Task: estimate the PBE+D3 result for a (100)-oriented wurtzite-derived magnesium germanium nitride surface (film thickness 8.3 Å).
Answer: ionization potential (IP) 4.8 eV

Task: estimate the r²SCAN result for the (010) surface of Ge2BiSbTe5 (Cm) (6.2 Å film).
Answer: ionization potential (IP) 4.7 eV

Task: estimate the PBE+D3 result for a (100)-oriented CaCdF₄ surface (Pmmn, no. 59) (film thickness 7.8 Å).
Answer: ionization potential (IP) 7.1 eV

Task: estimate the GGA-PBEsol result for the (0001) surface of InGaO3 (R-3) (9.4 Å film).
Answer: ionization potential (IP) 6.4 eV

Task: estimate the LAK result for a (112̄0)-oriented CdHgTe₂ surface (P3m1, no. 156) (film thickness 6.9 Å).
Answer: ionization potential (IP) 5.4 eV

Q: What does r²SCAN+rVV10 give for the (11-20) surface of Al2AsSb (R3m) (4.2 Å film)?
A: The ionization potential (IP) is 5.7 eV.

When PbTe (Fm-3m) is measured, the ionisation energy is 5 eV (photoemission threshold).
Task: estimate the RPBE result for the (110) surface of PbTe (Fm-3m) (18.1 Å film).
Answer: ionization potential (IP) 4.3 eV

Task: estimate the PBE0@PBE result for a (100)-oriented In₂AlP₂Sb surface (Imm2, no. 44) (film thickness 10.5 Å).
Answer: ionization potential (IP) 5.6 eV

Q: What does r²SCAN give for a (100)-oriented ferroelectric orthorhombic hafnium oxide surface (film thickness 5.2 Å)?
A: The ionization potential (IP) is 7.7 eV.

Task: estimate the HSE06@PBE result for a (010)-oriented BeZnSTe surface (Cm, no. 8) (film thickness 5.8 Å).
Answer: ionization potential (IP) 6.2 eV

Task: estimate the GGA-PBEsol result for a (101̄0)-oriented LiBaBi surface (P6̄2m, no. 189) (film thickness 21.8 Å).
Answer: ionization potential (IP) 2.6 eV

Task: estimate the HSE06@PBE result for a two-dimensional crystal of Al₂TeSe (remark: doubtful).
Answer: ionization potential (IP) 5.5 eV

Q: What does r²SCAN give for a (110)-oriented LaSO surface (Cmce, no. 64) (film thickness 10.7 Å)?
A: The ionization potential (IP) is 3.8 eV.

Q: What does DFT-LDA give for a (112̄0)-oriented Cd₂SSe surface (P3m1, no. 156) (film thickness 6.4 Å)?
A: The ionization potential (IP) is 6.2 eV.

Q: What does r²SCAN+D3(BJ) give for a two-dimensional crystal of La₂GeBr₂ (R3̄m, no. 166) (2-layer slab)?
A: The ionization potential (IP) is 4.9 eV.

Task: estimate the GGA-PBE result for a (112̄0)-oriented ScAlN₂ surface (R3̄m, no. 166) (film thickness 4.6 Å).
Answer: ionization potential (IP) 3.6 eV